DFT results

When AsS2 [P21] is calculated with r2SCAN+rVV10, the ΔHf is -0.1 eV/atom. We ran r2SCAN meta-GGA on β-domeykite (Cu3As) [P6_3cm, #185] and found that its ΔHf is 0.1 eV/atom. Experimentally, Cu3As (phase not stated) has a formation enthalpy of -2.8 kcal/mol (298 K). When Ta2Ir2InSb [P-4m2] is calculated with r2SCAN+rVV10, the ΔHf is -0.5 eV/atom. We ran r2SCAN+rVV10 on AgBr [P4/nmm] and found that its ΔHf is -0.4 eV/atom. In the lab, AgBr (Fm-3m) shows a formation enthalpy of -100.37 kJ/mol (298 K). We ran r2SCAN+D4 on trigonal Y3C2 [P-3m1, #164] and found that its ΔHf is -0.4 eV/atom. When orthorhombic CoNi2Ga2Ge [Amm2, #38] is calculated with DFT (PBEsol), the ΔHf is -0.4 eV/atom. We ran HSE06 hybrid DFT on orthorhombic Cs3CdGaTe4 [P2_12_12_1, #19] and found that its ΔHf is -1.0 eV/atom. We ran r2SCAN+U on rhombohedral LuV(BO3)2 [R-3, #148] and found that its ΔHf is -3.0 eV/atom. We ran r2SCAN+U on NiMn4O5 [I4/m] and found that its ΔHf is -1.8 eV/atom. When triclinic ordered Hf0.5Zr0.5Cu [P1, #1] is calculated with r2SCAN meta-GGA, the ΔHf is -0.2 eV/atom. When triclinic MgSc4Ti11N17 [P1, #1] is calculated with r2SCAN meta-GGA, the ΔHf is -1.9 eV/atom. When trigonal MgAl2B2 [P-3m1, #164] is calculated with r2SCAN+rVV10, the ΔHf is 0.2 eV/atom. When HgCdGeS4 [I-4] is calculated with r2SCAN+rVV10, the ΔHf is -0.5 eV/atom. We ran r2SCAN meta-GGA on Cu5AgBe3B [P4mm] and found that its ΔHf is 0.1 eV/atom. We ran r2SCAN meta-GGA on tetragonal Fe2OsBe2Si3 [P4/mmm, #123] and found that its ΔHf is -0.3 eV/atom. We ran r2SCAN+rVV10 on tetragonal Ti2Nb2Te [P4/nmm, #129] and found that its ΔHf is -0.3 eV/atom. We ran r2SCAN meta-GGA on BaCaMgWN4 [P21/c] and found that its ΔHf is -1.1 eV/atom. When monoclinic ordered W0.875Mo0.125Te2 [Pm, #6] is calculated with HSE06 hybrid DFT, the ΔHf is -0.2 eV/atom. When Cr2(SO4)3 [R-3] is calculated with r2SCAN+U, the ΔHf is -1.8 eV/atom. As measured, it has a formation enthalpy of -695.7 kcal/mol (298 K). When monoclinic Pd3SnO8 [P2_1/c, #14] is calculated with r2SCAN meta-GGA, the ΔHf is -0.8 eV/atom. We ran r2SCAN meta-GGA on orthorhombic Co5B16 [Pmma, #51] and found that its ΔHf is -0.1 eV/atom. When orthorhombic BaTeF6 [P2_12_12_1, #19] is calculated with r2SCAN meta-GGA, the ΔHf is -3.0 eV/atom. When CsCl-type ScCu is calculated with r2SCAN+rVV10, the ΔHf is -0.3 eV/atom. We ran HSE06 hybrid DFT on β-B2O3 [Cmc2_1, #36] and found that its ΔHf is -2.5 eV/atom. Measurements on B2O3 (phase not stated) find a formation enthalpy of -1263.6 kJ/mol (298 K). When hexagonal Hf2PbB [P6_3/mmc, #194] is calculated with r2SCAN meta-GGA, the ΔHf is -0.6 eV/atom. We ran r2SCAN+rVV10 on CrSiS3 [C2/m] and found that its ΔHf is -0.9 eV/atom. When orthorhombic NaPbBiTe3 [Imm2, #44] is calculated with r2SCAN meta-GGA, the ΔHf is -0.6 eV/atom. When TaAlC2 [I-42d] is calculated with r2SCAN meta-GGA, the ΔHf is -0.1 eV/atom. We ran r2SCAN meta-GGA on monoclinic ScP3O9 [Cc, #9] and found that its ΔHf is -2.7 eV/atom. When trigonal LiInSeS [P3m1, #156] is calculated with r2SCAN meta-GGA, the ΔHf is -1.0 eV/atom. We ran r2SCAN meta-GGA on orthorhombic Ta4W2ReB2 [Cmmm, #65] and found that its ΔHf is -0.5 eV/atom. When rhombohedral PbO [R3, #146] is calculated with r2SCAN meta-GGA, the ΔHf is -1.2 eV/atom. As measured, PbO (litharge, tetragonal, B10 type, P4/nmm) has a formation enthalpy of -219.2 kJ/mol (298 K).